DFT results

formula  case  method  remark  result
β-Si3N4(0001) functionalized with NH2 at 6.0/nm² and NH at 6.0/nm²  band of the symmetric N-H stretch of NH2 bonded to Si (one mode per cell) at the reacting site after the step N-H* + Hf(NEtMe)4 → N-Hf(NEtMe)3* + HNEtMe, supercell cross-section 1.5 nm²  PBEsol  such values missed their lab check in r2SCAN+rVV10; the product may have lower forms  harmonic wavenumber 3392 cm-1
bare monoclinic-phase ZrO2 (-111) substrate  C atom (in C9H21O3Ti; bonded to 3 H and C; one of 6 alike) of reacted Ti(OiPr)4 (split into C9H21O3Ti (on O and Zr) and C3H7O (on Zr)), adsorbate coverage of 0.56 per nm²  r2SCAN+rVV10  other products may be lower  bond length C-H 1.09 Å; bond length C-C 1.52 Å; height above the adsorbate-free surface's top heavy atom 2.8 Å
a-In-Zn-O (cation ratio In:Zn = 1:5)  Zn atom (bonded to 4 O at 1.92 to 2.06 Å), melt-quench model no. 5, without defects  r2SCAN with semicore states  such values missed their lab check; a learned potential made the glass  quadrupole coupling C_Q of ⁶⁷Zn -17.5 MHz
O_i point defect near the interface of a-Al2O3 on a-In3GaZn2O8  3.4 Å into amorphous In3GaZn2O8 from interface 2, bonded to 1 In + 1 O + 1 Zn at charge 0 and to 1 In + 2 Zn at charge -2  HISS  one site in one model; a metastable level in HSE06; the glass itself may hold the carrier; the same calculation in HSE06 missed its lab check  transition level above valence band of amorphous In3GaZn2O8 (0/-1) 2.47 eV
protolysis reaction SnCl4(g) + CH3C(O)OH(g) → Sn(CH3C(O)O)Cl3(g) + HCl(g)  -  transition-state theory with Eckart tunneling on r2SCAN-D4//ωB97X-D3(BJ)  the same calculation in ωB97M-V missed its lab check on rates  log10 of the rate constant in cm³ molecule⁻¹ s⁻¹ (100 °C, high-pressure limit) -19.2; log10 of the rate constant in cm³ molecule⁻¹ s⁻¹ (200 °C, high-pressure limit) -18.2; log10 of the rate constant in cm³ molecule⁻¹ s⁻¹ (300 °C, high-pressure limit) -17.5; log10 of the rate constant in cm³ molecule⁻¹ s⁻¹ (400 °C, high-pressure limit) -17.0
reaction of the SiCN model cluster Si(CH2SiH3)(OH)2-NHSiH3 with OH⁻ and N(CH3)4⁺ in water that breaks the Si–N bond  associative reaction path, 1 M etchant as a preformed complex, 3 added explicit waters  ωB97M-V/SMD//B3LYP-D4  this method missed its lab check  electronic energy of the product complex relative to the separated reactants -107.2 kJ/mol
(01-12) surface of InF3  reaction In(OH)2* + F* → In vacancy + InF(OH)2(g) at a top In atom (originally bonded to 6 F), 1.17 nm^2 surface supercell  rev-vdW-DF2//r2SCAN+rVV10  not checked against measurements  desorption energy of the etch product 4.57 eV
CH3CH2C adsorbed on Al/Cu-terminated θ-CuAl2(101)  -  RPBE//rev-vdW-DF2  the same calculation in rev-vdW-DF2 missed its lab check  formation energy (against CH4(g) and H2(g)) 3.77 eV
amorphous SiO2 with 4.1 OH/nm²  band of the O-C stretch of CH3 bonded to O (mixed with the bend of OH bonded to Si; the highest in wavenumber of 3 such; one mode per cell) at the reacting site before the step O-H* + O-Hf(OMe)3* → (O)2Hf(OMe)2* + MeOH (earlier: Hf(OMe)4 monomer binds at O-H and loses OMe as MeOH), supercell cross-section 1.5 nm²  PBEsol  one small patch, and a learned potential made the glass  mean length of the stretching bonds 1.395 Å
2H-phase WSe2 (P63/mmc) with 1% P-for-Se substitution (dopant concentration 3.2×10²⁰ cm⁻³)  layered crystal in bulk form, neutral dopant superlattice, r2SCAN+rVV10 cell parameters of the undoped host, SOC excluded  r2SCAN on r2SCAN+rVV10 geometries  not checked against measurements; the sampled k-points may miss some valleys  Fermi level below the valence band edge 0.158 eV; Fermi level below the conduction band edge 1.247 eV
gas-phase dissociation SeH(NEt2) → SeH + NEt2  -  PBE0-D3(BJ)//ωB97X-D3(BJ)  not checked against measurements  bond dissociation energy at 0 K 1.93 eV
sublimation Al2(C6H15OSi)4H2(s) → Al2(C6H15OSi)4H2(g) (C6H15OSi has SMILES CC(C)(C)[Si](C)(C)[O-])  molecular crystal, space group Pbcn, 4 formula units per primitive cell  rev-vdW-DF2  this method missed its lab check on differences between like compounds; this functional's sublimation energies depend on the pseudopotentials  static sublimation energy (no vibrations) 160.9 kJ/mol; sublimation enthalpy at 298 K (estimated as the static energy minus 2RT) 155.9 kJ/mol; energy to separate the crystal into unrelaxed molecules 171.2 kJ/mol; energy change of a free molecule on relaxing from its shape in the crystal -10.3 kJ/mol